DFT results

S on F's site in MgAu2F8 in P21/c (site 4e at 0.43 0.7 0.28) was studied in r2SCAN with HSE06 band edges, where its emission width at 300 K (hole capture at charge -1) equals 0.53 eV. Within DD-RSH-CAM, interstitial magnesium in cubic scandium oxide in Ia-3 (remark: further charges may be stable) is found to have an emission width at 300 K (hole capture at charge +1) of 0.69 eV. Within r2SCAN+rVV10 with HSE06 band edges, interstitial hydrogen in GeAsSe in Pnna is found to have an emission width at 300 K (hole capture at charge -1) of 0.34 eV. Within r2SCAN with HSE06 band edges, Ni on Zr's site in ZrO2 in Pca21 (remark: further charges may be stable) is found to have an emission width at 300 K (electron capture at charge -1) of 0.67 eV. Mo on As's site in BaZn2(AsO4)2 in P21/c (site 4e at 0.45 0.7 0.07) was studied in r2SCAN with HSE06 band edges, where its emission width at 300 K (hole capture at charge 0) equals 0.73 eV. Antisite gallium on the lanthanum sublattice in Sr2LaGaO5 in Fmmm was studied in r2SCAN with HSE06 band edges, where its emission width at 300 K (hole capture at charge -2) equals 0.68 eV. Within HSE06, Cr on Sn's site in rutile SnO2 in P42/mnm (remark: further charges may be stable) is found to have an emission width at 300 K (hole capture at charge -1) of 0.62 eV. Mg on Ge's site in MgGeN2 in I-42d was studied in r2SCAN with HSE06 band edges (remark: further charges may be stable), where its emission width at 300 K (electron capture at charge -1) equals 0.50 eV.